| crystal | space group | theory | average volume per atom [A^3/atom] |
|---|---|---|---|
| XeF4 | I4/m | rVV10 | 15.7 |